At the DFT-PBEsol level, B substituting for Si at the Σ5 (310)[001] symmetric tilt grain boundary in fluorite CoSi2 (1.12 solutes per nm² of boundary) (remark: not checked against measurements; a lower structure may exist) shows an energy of segregation from the same kind of site in bulk CoSi2 to the most stable site (negative if bound) of -1.69 eV.